Simulation summary

| formula | space group | theory | Drude plasma frequency [eV] |
|---|---|---|---|
| Al2WC2O | No. 160 | r²SCAN, from the optical spectrum | 3.27 |
| Li4PdAu3 | Im-3m | r²SCAN, from the optical spectrum | 6.80 |